Calculated properties

1. surface reaction SiH₃Cl* → SiH₂Cl* + H* on the silicon-terminated (111) face of C54-phase TiSi₂ at an initial N(CH₃)₂ coverage of 3.7 per nm², 1.36 nm² cell: harmonic transition-state theory on r2SCAN+rVV10//rev-vdW-DF2 (remark: the same calculation in rev-vdW-DF2 missed its lab check on clean surfaces' barriers; the layer rearranges into a higher form than its reference, and a lower one may exist; no saddle, as the path falls straight to the products) log10 of the reverse rate constant in s⁻¹ at 300 °C, per site at unit coverages 10.0
2. zinc-blende GaAs in F-43m, O on As's site, net spin 1 μB at charge 0 and 0 μB at charge -1: DD-r2SCAN + one-dimensional multiphonon theory with HSE06 coupling (remark: one charge is never the lowest (negative U); one vibration describes it poorly; the carrier changes its orbital on the way; from an extrapolated curve; such values missed their lab check badly, and real capture can be far faster) σp (direct multiphonon, 300 K, q = -1) 3.4e-14 cm²
3. Ti₂AlN in P6₃/mmc, #194, Oᵢ defect, under 1 bar each of H2O and H2, if no compound forms: RPBE on rescaled r2SCAN geometries (remark: not checked against measurements; beyond the dilute limit, so only a formal value) log10 of the oxygen solubility (atoms per host atom) at 100 °C 8.6, log10 of the oxygen solubility (atoms per host atom) at 400 °C 3.6, log10 of the oxygen solubility (atoms per host atom) at 800 °C 1.4
4. I-precovered Mo(321) (5.4 I per nm²) with adsorbed SiH₃SiH₂, 1.11 nm² cell: rev-vdW-DF2 (remark: this method missed its lab check on clean surfaces; an adsorbate has partly split; an adsorbed state may be short-lived) formation energy referenced to gas-phase SiH₄ and H₂ -1.73 eV, adsorption energy relative to that on the clean surface (positive = destabilized) 1.63 eV
5. monoclinic zirconium oxide in P2₁/c, #14, Al_Zr-V_O, charge +2, spin 1/2, on the O site with 3 Zr at a mean 2.09 Å, about C1 symmetry, nucleus: Zr with 6 O at 2.02 to 2.22 Å, 2.15 Å from the atom with the most spin: DD-PBE0 on HSE06 geometries (remark: the isotropic part is numerically unsure by about 3 MHz; the isotropic part lacks core polarization) isotropic component of the ⁹¹Zr hyperfine tensor 13.3 MHz
6. a single Hf adatom at an A step (with a square microfacet) of Re(0001): PBEsol E(step foot) − E(terrace) -1.185 eV
7. RuO₂/o-Hf₀.₅Zr₀.₅O₂/RuO₂ stack in short circuit ((001)-oriented Pca2_1 film, O-terminated (100) electrodes), 8 cation planes thick, ordered alloy, rutile RuO2 strained to fit the film, abrupt single-domain model, polarization counted from cubic fluorite, with 1/2 O added for each outermost cation at its top interface, polarized toward the top interface: RPBE on r2SCAN+rVV10 geometries (remark: not checked against measurements; the reference film became distorted at an interface; includes any change in the interface's reconstruction) uncorrected reaction energy for adding oxygen to the stoichiometric interface from O₂ at 0 K 0.01 eV per O added
8. In-Ga-Zn oxide (amorphous, 1:2:1 metal atomic ratio), In atom (bonded to 5 O; 3.82 Å from the defect) at interstitial H (charge -1; as H on metal; nearest metals Ga at 1.6 Å, In at 2.1 Å, Zn at 2.9 Å, Zn at 3.4 Å and Zn at 3.4 Å): LAK on r2SCAN geometries (remark: such values missed their lab check, which had only other elements; a learned potential made the glass; usually not the lowest form at this charge; includes a lasting rearrangement of the glass) ¹¹⁵In quadrupolar coupling constant C_Q -252 MHz
9. c-elemental silicon, In_Si-Niᵢ, net spin 1 μB at charge 0 and 0 μB at charge -1, in a metastable form at charge 0: HISS (remark: the carrier changes its orbital on the way; one vibration describes it poorly; from an extrapolated curve; such barriers missed their lab check, and real ones can be far lower) ΔEb for hole capture, q = -1 (classical, from potential energy curves along the configuration coordinate) 0.01 eV
10. α-Al2O3 in R-3c, Bi on Al's site, net spin 1 μB at charge +1 and 0 μB at charge 0: r2SCAN (remark: such values missed their lab check) emission FWHM at 0 K for electron capture in charge state +1 0.64 eV, free-to-bound emission linewidth at 0 K (hole capture in charge state 0) 0.59 eV
11. Mg segregated at the Σ9 (114)[1-10] symmetric tilt grain boundary in fcc Cu, one solute atom per 1.08 nm²: r2SCAN (remark: not checked against measurements) free-surface segregation energy, ΔE_seg^FS, relative to substitutional solute in bulk Cu, with the solute where cleavage leaves it (negative = segregation favored) -0.63 eV
12. Si-H bond of Si(OSiH₃)₂(SiH₃)-H, a cluster model of silicon's native oxide, cleaved in water by OH⁻ with N(CH₃)₄⁺, 3 further explicit waters, etchant at 1 mol/L, its parts already together, associative path: LC-ωPBE-D3(BJ)/SMD//B3LYP-D4 (remark: this method missed its lab check; in ωB97M-V/SMD it lies below a neighboring minimum, so is no barrier from that side) ΔG(separated reactants → H-transfer TS3) at 25 °C 7.5 kJ/mol
13. dititanium nitride(100) surface in P4₂/mnm, #136, anti-rutile-type structure, 19.7 Å slab, with a stepped cut in a cell of 3.02 × 9.87 Å, on one of the slab's two faces, for the N atom 1.32 Å below the outermost atom: r2SCAN (remark: r2SCAN probably overstates the clean faces' magnetism) Bader effective charge Q -1.85 e, d_min(N-Ti) 2.031 Å, on-site magnetic moment m 0.01 μB
14. cassiterite (stannic oxide), Sb_Sn-V_Sn, charge -2, spin 1/2, about C1 symmetry, nucleus: Sn with 6 O at 2.04 to 2.09 Å, 3.98 Å from the atom with the most spin: DD-PBE0 on HSE06 geometries (remark: not fully relaxed; the isotropic part lacks core polarization) ¹¹⁹Sn isotropic hyperfine parameter 20.5 MHz, ¹¹⁹Sn dipolar hyperfine coupling T (A∥ = a_iso + 2T) -0.33 MHz
15. bixbyite In2O3 in Ia-3, As on O's site, net spin 0 μB at charge +5 and 1 μB at charge +4, in a metastable form at charge +5: HISS (remark: it has rearranged away from the named sites; one charge is never the lowest (negative U); an unsure charge correction; the host also self-traps holes; such values missed their lab check) Eem for hole capture at q = +4 (vertical, if radiative) 0.27 eV
16. loss of one F atom from adsorbed AlClF₂ to the surface, forming AlClF* and F*, on Al-terminated Ni₂Al₃(10-11): harmonic transition-state theory on RPBE//rev-vdW-DF2 log₁₀ of the forward rate constant kf (s⁻¹) at 200 °C 8.4, log₁₀ of the forward rate constant kf (s⁻¹) at 300 °C 9.2, log₁₀ of the forward rate constant kf (s⁻¹) at 400 °C 9.8, log10 of the reverse rate constant in s⁻¹ at 300 °C, per site at unit coverages 10.9, log10 of the reactive sticking coefficient at 300 °C 0.0
17. trisilicon tetranitride in P31c, #159, α-Si3N4-type structure, in shear on (11-20) along [0001], other stresses relaxed: r2SCAN (remark: the indices depend on the axes' setting, which may be turned 180° about c from the usual one) strain perpendicular to the slip plane at a shear strain of 21% -0.2 %, strain perpendicular to the slip plane at a shear strain of 24.5% 0.0 %, strain perpendicular to the slip plane at a shear strain of 28% 0.4 %, strain perpendicular to the slip plane at a shear strain of 29.8% 0.6 %, strain perpendicular to the slip plane at a shear strain of 30.6% 1.3 %, strain perpendicular to the slip plane at a shear strain of 31.5% 1.4 %
18. the reaction Ru(cymene)(chd)* + O* → Ru(cyclo[C(C(CH3)2)CHCHC(CH3)CHCH])(chd)* + OH* on Ru(0001) precovered with 7.5 O per nm², 1.59 nm² cell, chd: 1,3-cyclohexadiene, cymene: p-cymene: RPBE//rev-vdW-DF2 (remark: it binds differently on the clean surface; the clean surface's cell may differ in width) transition-state destabilization relative to the clean surface, both energies referenced to the gas (positive = less stable) -0.87 eV
19. wurtzite GaN in P63mc, Mg on Ga's site next to Zn on Ga's site, net spin 1 μB at charge -1 and 0 μB at charge -2: HISS + one-dimensional multiphonon theory with HSE06 coupling (remark: the pair isn't bound at some charges; from an extrapolated curve; other routes probably dominate; such values missed their lab check badly, and real capture can be far faster) σp (direct multiphonon, 300 K, q = -2) 6.2e-15 cm²
20. gas-phase dissociative electron attachment e⁻ + W(O)Et4 → WEt4 + O⁻: PBE0-D3(BJ)//ωB97X-D3(BJ) (remark: not checked against measurements) thermodynamic threshold energy at 0 K 4.88 eV
21. CH₃N(CH₂)NH adsorbed on the Pt(111) surface: r2SCAN+rVV10//rev-vdW-DF2 (remark: the same calculation in rev-vdW-DF2 missed its lab check) formation energy referenced to gas-phase CH₄, NH₃ and H₂ 2.58 eV
22. aqueous conversion of [Cr(C2H6NO)(H2O)4]²⁺ (octahedral, quartet, ligand bound by 1 alcohol O and 1 amine N) to [Cr(C2H7NO)(OH)(H2O)4]²⁺ (octahedral, quartet, ligand bound by 1 alcohol O, protonated at amine N), balanced by liquid water; ligand, in any protonation state: ethanolamine: ωB97M-V/SMD//B3LYP-D4 with 12 explicit outer waters and a learned potential's vibrations (remark: not checked against measurements; unsure by about 10 kJ/mol) standard free energy change ΔG° at 25 °C 17.0 kJ/mol
23. gaseous InH3(AsH3), name: (arsine)trihydridoindium: G0W0@ωB97X-D3(BJ)//ωB97X-D3(BJ) vertical ionization energy from occupied level 1 (counted from the HOMO, degenerate levels as one) 10.0 eV
24. bixbyite yttrium(III) oxide, Ge_Y-Si_Y, charge -2, C1 symmetry, local vibrational mode: the highest of 3, mainly a stretch of O-Si: r2SCAN (remark: its lab check passed, but had no case like this) harmonic wavenumber 857 cm⁻¹, harmonic vibrational frequency with silicon-30 substituted for the defect's silicon-28 atom 846 cm⁻¹, harmonic vibrational frequency with ¹⁸O substituted for ¹⁶O at an O site 1.65 Å from the defect Si atom 832 cm⁻¹
25. wurtzite AlN in P63mc, Pd on Al's site, net spin 3 μB at charge 0 and 2 μB at charge -1: DD-r2SCAN offset ΔQ of the potential energy curve minima for charge states 0 and -1 0.94 amu^½ Å, max. atomic displacement, 0/-1 0.13 Å
26. first transition state in the aqueous cleavage of the Si-O bond of Si(OH)-O at a corner of the cube Si8O12, whose other corners bear H (a cluster model of SiO2) by HF, 3 further explicit waters, etchant at 1 mol/L, associative path; at this point: Si-F forms and H transfer: ωB97M-V/SMD//B3LYP-D4 Si-O Wiberg bond order (bond to the leaving group) 0.58, intrinsic atomic orbital partial charge on the central silicon atom 1.91 e, net atomic charge of the leaving O from IAO population analysis -1.02 e, Wiberg index of the developing Si···F bond 0.35
27. a single Ir adatom at a B step (with a triangular microfacet), with Sn in every second site of its edge, of Ir(111): transition-state theory on PBEsol with r2SCAN+rVV10's prefactor (remark: the same calculation in r2SCAN+rVV10 missed its lab check on barriers; the adatom is metastable, as it's lower once it enters or rearranges the surface; the added element's arrangement is assumed; the prefactor is assumed, and may be tenfold off) exchange rate per path for step descent at 25 °C 360000 s⁻¹, exchange rate per path for step descent at 100 °C 8.4e+06 s⁻¹, exchange rate per path for step descent at 250 °C 3e+08 s⁻¹, exchange rate per path for step descent at 400 °C 2.2e+09 s⁻¹
28. a-HfAl₂O₅, reaction Hf-O + NH3 → Hf-NH2 + H-O of one molecule with one Hf-O bond, at one 1.96 Å bond picked for a low product, with the attacked Hf bonded to 6 O, and the leaving O to 2 Hf at an angle of 139° to the bond: r2SCAN+rVV10 (remark: a learned potential made the glass; leaves out any barrier to the bond's final parting) calculated Γ-point band gap of the cell at the transition state 4.27 eV
29. 4H-SiC(0001), with one H on each top Si atom, reaction Si-H* + SiH3(NiPr2) → Si-SiH3* + HNiPr2 (ligand exchange on a hydrogen-ended surface), 0.98 nm² cell: HSE06-D3(BJ)//r2SCAN+rVV10 (remark: on the hexagonally stacked one of this polytype's two terraces) calculated pre-reaction bandgap of the thin slab with surface states included 3.44 eV, slab HOMO energy vs. vacuum before reaction -6.52 eV, lowest unoccupied orbital energy of the unreacted slab on the vacuum scale -3.08 eV, calculated electronic gap of the thin slab model with its surface states following the reaction and release of any volatile product 3.44 eV, vacuum-aligned highest occupied eigenvalue of the slab in the final state without any gas-phase product -6.50 eV, E_LUMO of the reacted slab vs. vacuum (any gas-phase product removed) -3.06 eV
30. ordered Hf₀.₅Zr₀.₅O₂ in Pc, #7, Pt_Hf defect, polar orthorhombic phase, Hf and Zr in alternate (001) planes, charge -3, spin 1/2, about C1 symmetry, nucleus: O with 2 Zr at 2.08 to 2.13 Å and 1 Hf at 2.14 Å, 2.71 Å from the atom with the most spin: HSE06 (remark: this charge is never the stable one) net p-electron spin within the atom's projector augmented-wave sphere 0.004 electrons
31. cobalt metal in P6₃/mmc, #194, randomly located boron interstitial defects (B_i), 3.1 per 100 lattice sites, begun with parallel moments: PBEsol mean absolute local magnetic moment 1.49 μB, largest absolute magnetic moment on any atom 1.64 μB
32. anatase TiO2 in I41/amd, Mg on Ti's site, net spin 1 μB at charge -1 and 0 μB at charge -2: r2SCAN (remark: one charge is never the lowest (negative U); this method missed its lab check) (-2/-1) charge transition level above the VBM 0.23 eV, (-2/-1) charge transition level below the CBM 2.29 eV